Computed values

Calculations on interstitial H near the interface of SiO2 on relaxed Si0.25Ge0.75(001) (5.7 Å into the amorphous SiO2 from interface 2, bonded to 1 O at charge +1, bonded to 1 Si at charge -1) with DFT-HSE06 (remark: one site in one model; its depth differs with its charge; this method missed its lab check) yield an energy of the +1/-1 transition level relative to the valence-band edge of Si0.25Ge0.75 of 0.18 eV, an EC − Et (+1/-1, Si0.25Ge0.75) of 0.65 eV, a trap energy ET − EV for the +1/-1 transition, with respect to the a-SiO2 valence band of 4.57 eV and a (+1/-1) charge transition level below the CBM of amorphous SiO2 of 2.91 eV.